Simulation summary

We ran optB88-vdW//rev-vdW-DF2 on the surface reaction CH2* + O* ⟶ CH* + OH* on the Ir(100) slab (remark: not checked against measurements) and found that its reaction energy at infinite separation of the adsorbed species is -0.72 eV.

When the reaction (Cp)* → cyclo[CCHCHCHCH]* + H* on Si-terminated NiSi2(111) precovered with 5.2 CH3 per nm² (surface cell area 1.15 nm²) is calculated with RPBE//rev-vdW-DF2 (remark: not checked against measurements), the reaction energy at infinite separation of the adsorbed species is 0.27 eV.

When the dissociation of adsorbed SiH3SiH2 into adsorbed SiH3 and SiH2 on Si-terminated Mo3Si(110) with 5.9 preadsorbed O atoms per nm² (surface cell area 1.35 nm²) is calculated with RPBE//rev-vdW-DF2 (remark: not checked against measurements; the layer rearranges into a higher form than its reference, and a lower one may exist; an adsorbate has partly split), the reaction energy at infinite separation of the adsorbed species is -0.24 eV.

We ran rev-vdW-DF2 on the reaction NH2* → NH* + H* on Sc/Si-terminated ScSi(010) (axes c < a < b) (remark: not checked against measurements) and found that its reaction energy at infinite separation of the adsorbed species is 0.55 eV.

When AlH3F(ads) → AlH2F(ads) + H(ads) on Al-terminated D023-ZrAl3(110) is calculated with optB88-vdW//rev-vdW-DF2 (remark: this method puts whole depositions too far uphill), the reaction energy at infinite separation of the adsorbed species is -0.26 eV.

When CH4* dissociating to CH3* + H* on Al/Cu-terminated θ-CuAl2(101) is calculated with optB88-vdW//rev-vdW-DF2 (remark: not checked against measurements), the reaction energy at infinite separation of the adsorbed species is 0.15 eV.

When BH3* → BH2* + H* on acac-precovered Ru(10-15) (1.8 acac/nm²) (1.69 nm² cell, acac: acetylacetonate) is calculated with optB88-vdW//rev-vdW-DF2 (remark: not checked against measurements), the reaction energy at infinite separation of the adsorbed species is -0.51 eV.

We ran RPBE//rev-vdW-DF2 on the decomposition of surface-bound Ni(CH2CHCH2) to surface-bound Ni(CH2CHCH) and hydrogen adatom on Ni(111) (remark: this method puts whole depositions too far uphill) and found that its reaction energy at infinite separation of the adsorbed species is 0.66 eV.